Formula; System; Method; Remark; ΔE_B(Zn 1s, initial state) with respect to the pristine-film Zn average [eV]; Zn 1s binding energy shift in the initial-state approximation, relative to the same atom without the defect [eV]
amorphous InZnO_x (In/Zn = 1/3); "Zn atom (bonded to 4 O; 2.35 Å from the defect) at interstitial H (charge -1; as a hydroxyl; nearest metals Zn at 2.3 Å, Zn at 2.4 Å, Zn at 2.4 Å, In at 2.7 Å and Zn at 2.8 Å)"; r2SCAN; "not checked against measurements; a learned potential made the glass; it may ionize in a larger cell; metals trap two of the electrons, and in HSE06 such forms are almost never as stable as charge +1; includes a lasting rearrangement of the glass; without the cell's charged background, about 0.2 eV higher per unit of positive charge; with the core hole its sign may differ"; 0.01; 0.32
amorphous GaZnO_x (Ga/Zn = 1/5); "Zn atom (bonded to 4 O; 1.87 Å from the defect) at an O vacancy (charge +2; the missing O was bonded to 4 Zn; nearest metals Zn at 1.9 Å, Zn at 2.0 Å, Zn at 2.3 Å, Zn at 2.4 Å and Ga at 2.9 Å)"; r2SCAN; "not checked against measurements; a learned potential made the glass; without the cell's charged background, about 0.2 eV higher per unit of positive charge; with the core hole its sign may differ"; 0.57; 0.57
underdense amorphous InGaZnO4 of density 4.75 g/cm³; "Zn atom (neighbours O at 1.86, 1.93, 2.05 and 2.08 Å; nearest metal In at 2.84 Å; 2.71 Å from the defect) at an O vacancy (charge +2; the missing O was bonded to 2 Ga and 2 Zn; nearest metals Ga at 1.7 Å, Zn at 2.1 Å, Ga at 2.5 Å, Zn at 2.7 Å and Ga at 3.1 Å)"; r2SCAN; "not checked against measurements; a learned potential made the glass; includes a lasting rearrangement of the glass; without the cell's charged background, about 0.2 eV higher per unit of positive charge; with the core hole its sign may differ"; 0.30; 0.82
amorphous multicomponent oxide with In, Ga and Zn cations in a mole ratio of 2:3:1; "Zn atom (bonded to 4 O; 3.60 Å from the defect) at an O vacancy (charge 0; the missing O was bonded to 3 In; nearest metals In at 1.8 Å, In at 2.0 Å, In at 2.5 Å, Zn at 3.4 Å and Ga at 3.5 Å)"; r2SCAN; "not checked against measurements; a learned potential made the glass; with the core hole its sign may differ"; 0.07; 0.04
amorphous multicomponent oxide with In, Ga and Zn cations in a mole ratio of 1:3:6; "Zn atom (bonded to 4 O; 3.19 Å from the defect) at an O vacancy holding two H (charge +2; as one H on metal and a hydroxyl; the missing O was bonded to 1 Ga and 3 Zn; nearest metals Ga at 1.6 Å, Zn at 2.1 Å, Zn at 2.1 Å, Zn at 2.6 Å and In at 3.4 Å)"; r2SCAN; "not checked against measurements; a learned potential made the glass; without the cell's charged background, about 0.2 eV higher per unit of positive charge; with the core hole its sign may differ"; 0.49; 0.01
amorphous In-Zn oxide (In:Zn = 2:1); "Zn atom (bonded to 4 O and 1 H; to 4 O without the defect; 2.03 Å from the defect) at interstitial H (charge -1; as H on metal; nearest metals Zn at 2.0 Å, In at 2.0 Å, Zn at 2.0 Å, Zn at 2.3 Å and Zn at 3.1 Å)"; r2SCAN; "not checked against measurements; a learned potential made the glass; it may ionize in a larger cell; usually not the lowest form at this charge; without the cell's charged background, about 0.2 eV higher per unit of positive charge; with the core hole its sign may differ"; 0.09; -0.05
amorphous InZnO_x (In/Zn = 1/5); "Zn atom (bonded to 4 O; 2.88 Å from the defect) at an O vacancy holding two H (charge +2; as one H on metal and a hydroxyl; the missing O was bonded to 2 In and 2 Zn; nearest metals Zn at 1.9 Å, Zn at 1.9 Å, In at 2.6 Å, In at 2.9 Å and Zn at 3.3 Å)"; r2SCAN; "not checked against measurements; a learned potential made the glass; without the cell's charged background, about 0.2 eV higher per unit of positive charge; with the core hole its sign may differ"; -0.40; -0.07
amorphous InZnO_x (In/Zn = 1/1); "Zn atom (bonded to 4 O; 3.26 Å from the defect) at an O vacancy holding two H (charge 0; as two H on metals; the missing O was bonded to 3 In and 1 Zn; nearest metals Zn at 1.9 Å, In at 2.1 Å, In at 2.2 Å, In at 2.8 Å and In at 3.0 Å)"; r2SCAN; "not checked against measurements; a learned potential made the glass; with the core hole its sign may differ"; 0.10; -0.14